Computed values

r²SCAN + SOC run on Cu3CoS4 (I-42m) finished: magnetocrystalline anisotropy energy per unit volume = -0.15 MJ/m³, magnetocrystalline anisotropy energy = -0.13 meV per magnetic atom
r2SCAN run on Ac3AuO6 (P2/m) finished: main component Vzz of the EFG tensor at Au = 17.8 ×10²¹ V/m², quadrupole asymmetry parameter for gold = 0.15, Au quadrupolar coupling constant CQ (absolute value) = 235 MHz, highest Au NQR frequency = 118 MHz
HSE06 + SOC run on MgCd₄S₅ (#160), hole-type charge carriers finished: peak thermoelectric power factor per relaxation time at 600 K = 23 ×10¹⁰ W/(m K² s), peak thermoelectric power factor per relaxation time at 900 K = 44 ×10¹⁰ W/(m K² s)
r²SCAN+rVV10 run on amorphous Ga12Te88 finished: energy of formation ΔEf = -0.004 eV atom⁻¹